[r2SCAN] Pd at the bcc Mo Σ3(110) twist grain boundary, replacing the most tightly squeezed molybdenum atom, one solute atom for every 0.84 nm² (remark: this method missed its lab check): segregation energy from a substitutional site in bulk Mo (negative if bound) = 0.03 eV